Simulation summary

## ordered Hf$_{0.5}$Zr$_{0.5}$O$_2$ (space group Pc), substitutional C on the O site adjacent to substitutional Sc on the Hf site, polar orthorhombic phase, alternating Hf and Zr (001) planes, +2 charge state, 3-fold coordinated O site, C1 symmetry
PBEsol at r2SCAN's lattice results
d$_{min}$(C–O) at the defect: 1.359 Å